Simulation summary

Formula & Symmetry & Method & Result \\
\hline
C10H9Cl2NO3 & No. 2 & r2SCAN & bandgap (r2SCAN, SOC not included) 4.03 eV \\
RbNa2ZrF8 & P2/m & r2SCAN & calculated E_g^dir 2.56 eV \\
Ho7FeI12 & No. 148 & r²SCAN+rVV10 shifted to the HSE06 gap & static refractive index n(0) 2.76; ε_∞ 7.59; optical constant n at 589 nm 2.74; zero-frequency electronic birefringence Δn(0) 0.242; birefringence at 589 nm 0.171; E_onset (direct absorption, α = 1/μm) 0.60 eV \\
CuPtSbSe3 & No. 19 & r2SCAN & bulk modulus B_0 51 GPa \\
La2Ag2Sn & Immm & r2SCAN & DOS(E_F) 0.78 per eV per atom \\
ZrCo4Ni & No. 216 & r2SCAN & volume 12.6 Å³ per atom \\
Y4Ga6Al7 & No. 229 & r2SCAN & DOS(E_F) 0.36 per eV per atom \\
CaMgPtGa & Amm2 & r2SCAN & Fermi-level DOS including spin-orbit effects 0.38 per eV per atom \\
C18H11BF2N2O2 & P21 & r²SCAN+rVV10 & conduction-band effective mass 11.00 m_0 \\
Rb3(O2)2F & Immm & r2SCAN & elastic constant C44 5.2 GPa; elastic constant C55 5.9 GPa; elastic constant C66 20.5 GPa \\
LaAuGe2 & Cmcm & r2SCAN & nearest-neighbour Au–Ge distance 2.51 Å; NN Ge–Ge separation 2.51 Å; nearest-neighbour La–Ge distance 3.30 Å \\
K2CoSnO4 & I-4 & HSE06 & calculated VBM–CBM gap 2.44 eV \\
KInAs & No. 12 & r²SCAN+rVV10 & magnitude of e²qQ/h at the In site 117 MHz; highest NQR transition frequency for In 18.7 MHz; principal component of the electric field gradient at the arsenic site 4.60 ×10²¹ V/m²; EFG asymmetry parameter η at the As site 0.73; magnitude of e²qQ/h at the As site 34.6 MHz; highest NQR transition frequency for As 18.8 MHz \\
Cs2AgAuCl6 & No. 225 & r²SCAN+rVV10 & lightness (L*) 40; a* 18; CIE b* 31; colour coordinate C* (CIELAB) 36 \\
NiAuZn & No. 107 & r2SCAN & magnitude of e²qQ/h at the Zn site 0.687 MHz; highest NQR transition frequency for Zn 0.206 MHz \\
Mg2ZnGa8 & No. 123 & r2SCAN & nearest-neighbour Zn–Ga distance 2.64 Å; NN Ga–Ga separation 2.86 Å; nearest-neighbour Mg–Ga distance 2.90 Å \\